## a-In–Ga–Zn–O with cation ratio In:Ga:Zn = 1:3:2, O atom (bonded to 1 In, 1 Ga and 1 Zn; to 1 In, 1 Ga and 2 Zn without the defect; 3.02 Å from the defect) at an O vacancy with one H 2.5 Å away (charge -1; as H on metal; the missing O was bonded to 2 In, 1 Ga and 1 Zn; the metals nearest to the vacant site are In at 1.8 Å, In at 1.9 Å, Ga at 2.3 Å, Zn at 2.5 Å and Zn at 3.7 Å)
LAK on r2SCAN geometries results
remark: such values missed their lab check; a learned potential made the glass; metals trap two of the electrons, and in HSE06 such forms are almost never as stable as charge +1
quadrupole coupling C_Q of ¹⁷O: 3.70 MHz